DFT results

Sc4InN5 (Immm)
functional: r²SCAN
E_f: -1.72 eV per atom